Simulation summary

| Crystal | Space group | Functional | Magnetic moment per atom [μB per atom] |
|---|---|---|---|
| BaBS$_3$ | P1, No. 1 | r²SCAN | 0.00 |